β-Si3N4(0001) surface with 6.0 OH and 6.0 NH groups per nm², N atom (in C8H25N4Ti; bonded to H, 2 C and Ti; donating an H bond to O) of reacted Ti(NMe2)4 (turned into C8H25N4Ti (with H from the slab, on O)), at a coverage of 0.67/nm² / r2SCAN ΔSCF on r2SCAN+rVV10 geometries (remark: not checked against measurements; the surface is metastable, as it has a lower form; other products may be lower) / core-level N 1s binding-energy shift (relative to N bonded to 2 C and Ti in gaseous Ti(NMe2)4) 2.78 eV / initial-state part of the N 1s shift (relative to N bonded to 2 C and Ti in gaseous Ti(NMe2)4) 2.95 eV / final-state (screening) part of the N 1s shift (relative to N bonded to 2 C and Ti in gaseous Ti(NMe2)4) -0.17 eV
(-111)-oriented monoclinic HfO2 after surface hydroxylation (2.3 × 10¹⁴ terminal and 2.3 × 10¹⁴ bridging OH groups/cm²), N atom (in C9H23HfN3; bonded to 2 C and Hf) of the adsorbed product of the step O-Hf(NEtMe)3* + O → O-Hf(NEtMe)2(NMeCHMe)* + OH (earlier: Hf(NEtMe)4 binds at O-H and loses NEtMe as HNEtMe), at a coverage of 0.76/nm² / HSE06 ΔSCF on r2SCAN+rVV10 geometries (remark: not checked against measurements; the product may have lower forms) / core-level N 1s binding-energy shift (relative to N bonded to 2 C and Hf in gaseous Hf(NEtMe)4) 0.21 eV